Simulation summary

According to PBEsol, Na4OBrI (space group I4mm) has a minimum optical phonon frequency ω_min at the Γ point (imaginary modes negative) of 57.00 cm⁻¹.